Simulation summary

Crystal  Case  Method  Remark  Interfacial N–Ti contact density (N in the film, Ti in the electrode) [per nm²]  Closest N(film)···Ti(electrode) contact [Å]  Mean contact distance between the film's nitrogen and the electrode's titanium atoms [Å]  Interfacial B–Ti contact density (B in the film, Ti in the electrode) [per nm²]  Closest B(film)···Ti(electrode) contact [Å]  Mean contact distance between the film's boron and the electrode's titanium atoms [Å]
a shorted capacitor of wurtzite Al0.86B0.14N (0001) between Ti(0001) electrodes  8 cation planes thick, ordered alloy with zigzag chains of the rarer cation, hcp Ti strained to fit the film, single domain, at the interface that the polarization points toward  r2SCAN+rVV10  not checked against measurements; an electrode reconstructed; an interface reacted; the film reconstructed here  21.5  2.02  2.09  3.6  2.29  2.33